| Crystal | Symmetry | Case | Theory | Remark | Result | experiment |
|---|---|---|---|---|---|---|
| hexagonal NbSSe | P63mc | - | optB88-vdW | - | electronic density of states near the Fermi level (within about 0.2 eV) 0.967 states/eV per atom | - |
| cubic MnZn | Pm-3m | - | GGA-PBEsol | - | electronic density of states near the Fermi level (within about 0.2 eV) 0.511 states/eV per atom; ⟨vF⟩ 3.078 10⁵ m/s; spin polarization P close to the Fermi level -49.77 %; maximum atom-resolved spin moment 2.798 Bohr magnetons | Mn0.50Zn0.50 (alloy, β1, CsCl type, Pm-3m): ordered moment = 3.4 μB (for Mn, canted, total Mn moment, neutron diffraction) |
| HfTiSe2Te2 | - | nanosheet, ε = +1.5% along the shortest lattice translation, zero transverse strain | GGA-PBEsol | doubtful | electronic density of states near the Fermi level (within about 0.2 eV) 0.276 states/eV per atom | - |
| hexagonal CaIn2 | P63/mmc | +2.4% biaxial strain parallel to (0001), zero out-of-plane strain | DFT-LDA | - | electronic density of states near the Fermi level (within about 0.2 eV) 0.205 states/eV per atom; energy difference ΔE with respect to the unstrained lattice 12.31 meV/atom; mean in-plane stress σ∥ (positive = tensile) 3.031 GPa | - |